Computed values

SnHf2Se6, neutral selenium antisite on the tin site in a sheet, 36-atom cell / HSEsol / calculated largest spacing between adjacent energy levels near the Fermi level: 1.236 eV / calculated occupied-unoccupied gap: 1.236 eV